DFT results

| crystal | symmetry | system | theory | remark | surface formation energy [J m-2] |
|---|---|---|---|---|---|
| orthorhombic ZnGeN2(100) | Pna21 | 5.4 Å thick layer | MACE-MPA-0 (machine-learned potential) | - | 1.40 |
| CoAl3(111) | Pm-3m | 8.7 Å thick layer | MEAM (force field) | - | 1.15 |
| ZrMoN2(11-20) | P-6m2 | 8.8 Å thick layer | DFT (PBEsol) | - | 2.29 |
| MgCdSe2(11-20) | P3m1 | 4.3 Å thick layer | PET-OMAD-S (machine-learned potential) | - | 0.34 |
| TeSe | C2 | (100) surface, 5.6 Å film | PET-OMAD-S (machine-learned potential) | - | 0.38 |
| ilmenite-type ZnGeO3(11-20) | R-3 | 5.0 Å thick layer | DFT (LDA) | doubtful: it includes the strain energy of another functional's geometry | 1.38 |
| TiSi2(010) | Immm | 15.4 Å thick layer | DFT (PBEsol) | doubtful: it includes the strain energy of another functional's geometry | 2.09 |
| Pb3STe2(100) | I4/mmm | 4.5 Å thick layer | DFT (PBEsol) | - | 0.21 |
| Fe2Co | Fmmm | (010) surface, 10.1 Å film | EAM (force field) | - | 1.66 |
| MgCdZn3S5(11-20) | R3m | 7.7 Å thick layer | DFT (r2SCAN) | doubtful: it includes the strain energy of another functional's geometry | 0.48 |
| BaAg2SnS4(010) | I222 | 3.6 Å thick layer | WC | doubtful: it includes the strain energy of another functional's geometry | 0.28 |
| FeSb2(010) | Pnnm | 12.9 Å thick layer | DFT (PBEsol) | doubtful | 1.27 |